{"compound": "La₈Al₂Sb₂Se₃S", "space_group": "#12", "method": "HSE06", "formation energy per atom [eV per atom]": -1.53}
{"compound": "Ti4HfGe3", "space_group": "I4/mcm", "method": "r2SCAN", "formation energy per atom [eV per atom]": -0.66}
{"compound": "Au₅Cu₆Zn intermetallic", "space_group": "#71", "method": "PBEsol", "formation energy per atom [eV per atom]": -0.07}
{"compound": "GdMnSb₂O₈", "space_group": "#3", "method": "HSE06", "formation energy per atom [eV per atom]": -1.93}
{"compound": "CaRhGa3", "space_group": "I4mm", "method": "OFR2", "remark": "doubtful: it includes the strain energy of another functional's geometry", "formation energy per atom [eV per atom]": -0.55}
{"compound": "MoB-type WB", "method": "r2SCAN", "formation energy per atom [eV per atom]": -0.38, "expt.": "formation enthalpy = -63 kJ/mol (α, tetragonal Bg α-MoB-type, 298 K)"}
{"compound": "Pd₂NiSn₄ intermetallic", "space_group": "#166", "method": "TM", "remark": "doubtful: it includes the strain energy of another functional's geometry", "formation energy per atom [eV per atom]": -0.42}
{"compound": "MnFeAu₄Pd₃ intermetallic", "space_group": "#8", "method": "BLYP", "remark": "doubtful: it includes the strain energy of another functional's geometry", "formation energy per atom [eV per atom]": -0.04}
{"compound": "ScHfSn intermetallic", "space_group": "#129", "method": "PET-OMat-S (machine-learned potential)", "formation energy per atom [eV per atom]": -0.49}
{"compound": "HfSeTe", "space_group": "#164", "method": "rev-vdW-DF2", "formation energy per atom [eV per atom]": -1.08}
{"compound": "WTiSiC₃", "space_group": "#156", "method": "r2SCAN", "formation energy per atom [eV per atom]": 0.02}
{"compound": "NaLi₃Mn₂Br₄Cl₄", "space_group": "#6", "method": "HSE06", "formation energy per atom [eV per atom]": -1.68}